We ran r2SCAN on a Ga atom (bonded to 4 O; 2.52 Å from the defect) at interstitial H (charge -1; as a hydroxyl; nearest metals Ga at 2.3 Å, Ga at 2.5 Å, Zn at 2.8 Å, In at 2.9 Å and In at 3.0 Å) in amorphous InGaZnO4 (a-InGaZnO4) (remark: such values missed their lab check; a learned potential made the glass; it may ionize in a larger cell; metals trap two of the electrons, and in HSE06 such forms are almost never as stable as charge +1; includes a lasting rearrangement of the glass) and found that its ⁷¹Ga quadrupolar coupling constant C_Q is 14.2 MHz and its asymmetry parameter of the nuclear quadrupole interaction is 0.19.